rev-vdW-DF2 run on SrAg2GeSi [I4mm], (100) surface, 8.7 Å film finished: WF = 3.97 eV